First-principles data

Hf3Se8Ti (No. 164), Se-site As (site 3 of 4), 1 of 24 replaced by r²SCAN+D3(BJ) -> substitution energy 1.78 eV
Ca5Hg3 (No. 69), Hg-site In (9-fold site), 1 of 12 replaced by DFT-r2SCAN -> substitution energy 0.22 eV
SrCaZnAs2 (Cmc21), Sb substituting for As (6-fold site), 1 in 12 by DFT-HSE06 -> substitution energy 0.50 eV
Se6Sn2Zr, Se-site Sb in a sheet, 1 of 24 replaced by DFT (LDA) (remark: doubtful: it includes the strain energy of another functional's geometry) -> substitution energy 0.90 eV
Cs2SbTl (No. 44), Sb-site As, 1 of 9 replaced by DFT-HSE06 (remark: doubtful: it includes the strain energy of another functional's geometry) -> substitution energy 0.16 eV
Nb2S8TaW (No. 25), S-site As (next to 1 Nb and 2 Ta), 1 of 16 replaced by rev-vdW-DF2 (remark: doubtful: it includes the strain energy of another functional's geometry) -> substitution energy 2.47 eV
C6Ge2Si5Sn3 (No. 1), Si-site Al (site 5 of 5), 1 of 10 replaced by DFT-HSE06 -> substitution energy -1.37 eV
AlBaGa (No. 129), Ga-site Hg, 1 of 8 replaced by DFT-HSE06 (remark: doubtful: it includes the strain energy of another functional's geometry) -> substitution energy 0.34 eV
Ba2LaTaO6 (R-3), Sn substituting for La, 1 in 4 by r²SCAN+D3(BJ)-ATM (remark: doubtful: it includes the strain energy of another functional's geometry) -> substitution energy 6.16 eV
Al2As4Ga5P3 (No. 1), Al-site Ge (next to 4 As), 1 of 4 replaced by SevenNet-0 (machine-learned potential) -> substitution energy 1.01 eV
Al4Ir3La2Pd (No. 115), Pd-site Au, 1 of 4 replaced by TM (remark: doubtful: it includes the strain energy of another functional's geometry) -> substitution energy 0.66 eV
NbTe4Zr (No. 164), Nb-site Cr, 1 of 4 replaced by r²SCAN+rVV10 (remark: doubtful) -> substitution energy 0.35 eV
CoRh4V4 (No. 139), Rh-site Cu, 1 of 12 replaced by DFT-PBEsol -> substitution energy 1.01 eV
Ba2Ge3Mg6 (No. 157), Ge-site Sn, 1 of 9 replaced by PBEsol+D3 (remark: doubtful: it includes the strain energy of another functional's geometry) -> substitution energy -0.02 eV
Ga2LaSc2 (No. 139), Sc-site Nb, 1 of 10 replaced by DFT-PBEsol -> substitution energy 0.71 eV
InO3Y (No. 185), In-site Bi, 1 of 6 replaced by DFT-PBEsol -> substitution energy 1.65 eV
beta-MnNi, Ni-site Au, 1 of 16 replaced by DFT-PBEsol -> substitution energy 0.62 eV
stannite CdCu2GeSe4 (No. 121), Se-site P, 1 of 16 replaced by r²SCAN+SOC (remark: doubtful: it includes the strain energy of another functional's geometry) -> substitution energy 0.89 eV
D022 Al3Nb (No. 139), Nb-site Pt, 1 of 9 replaced by DFT-PBEsol -> substitution energy 0.53 eV
AlB2-type B2Hf, Hf-site Ta, 1 of 8 replaced by LDA+SOC -> substitution energy 0.99 eV
Si (Ia-3), W substituting for Si, 1 in 64 by r²SCAN+rVV10 -> substitution energy 2.72 eV
Ga6RuSr2 (No. 147), Ga-site Hg, 1 of 18 replaced by AM05 (remark: doubtful: it includes the strain energy of another functional's geometry) -> substitution energy -0.01 eV
La2O12Y2Zr3 (No. 148), La-site Sc, 1 of 4 replaced by optB88-vdW (remark: doubtful: it includes the strain energy of another functional's geometry) -> substitution energy 0.49 eV
AgAlLaY (No. 99), Al-site In, 1 of 8 replaced by DFT-HSE06 (remark: doubtful: it includes the strain energy of another functional's geometry) -> substitution energy -0.24 eV